Calculated properties

RPBE//rev-vdW-DF2 predicts that the surface reaction CH$_3$N(CH$_2$)CH$_3$* → CH$_3$N(CH)CH$_3$* + H* on aluminum-terminated D023-ZrAl$_3$(110) has a transition-state energy relative to the adsorbed reactant of 1.60 eV.

LAK on r2SCAN geometries gives a Ga atom (bonded to 4 O at 1.84 to 1.95 Å) in non-crystalline In-Ga oxide of metal composition In:Ga = 1:1 (melt-quench model no. 7, without defects) (remark: such values missed their lab check; a learned potential made the glass) a quadrupole interaction constant C_Q of the ⁷¹Ga nucleus of 16.9 MHz.

DFT-HSE06 gives a substitutional tantalum impurity at the zirconium site next to a substitutional nitrogen impurity at the oxygen site in baddeleyite (zirconium dioxide) (charge +1, spin 1/2, on the O site with 3 Zr at a mean 2.09 Å, about C1 symmetry, nucleus: O with 3 Zr at 2.03 to 2.18 Å, 2.81 Å from the atom with the most spin) (remark: this charge is never the stable one) a p contribution to the site's PAW-sphere spin magnetisation of 0.024 electrons.

DFT-PBEsol predicts that the band of the bend of OH bonded to two Zn (mixed with the bend of OH bonded to Ga and In; the lower in wavenumber of 2 such; one mode per cell) at the reacting site after the step O-SiH2(NEt2)* + H2O → O-SiH2(OH)* + HNEt2 (earlier: SiH2(NEt2)2 binds at O-H and loses NEt2 as HNEt2) on amorphous InGaZnO$_4$ surface with 6.9 OH groups per nm² (cell area 1.2 nm²) (remark: such values missed their lab check in r2SCAN+rVV10; one small patch, and a learned potential made the glass; the product may have lower forms) has an ω$_{harm}$ of 729 cm-1.